Computed values

[PET-OMat-S (machine-learned potential)] Mg2SnSiP4 (I-4): formation energy = -0.38 eV atom⁻¹
[PBEsol] Mg2HgSeTe2 (Cm): formation energy = -0.68 eV atom⁻¹